[PET-OMAD-S (machine-learned potential)] CsRbTe in F-43m, No. 216: modulus of rigidity (Hill average) = 4.58 GPa, Young's modulus (Voigt–Reuss–Hill average) = 12.14 GPa, ΔE relative to P4/nmm = 5.29 meV atom⁻¹, Poisson's ratio (Voigt–Reuss–Hill average) = 0.325, longitudinal wave speed cL in a polycrystal = 2.221 km/s, polycrystalline transverse sound velocity = 1.131 km/s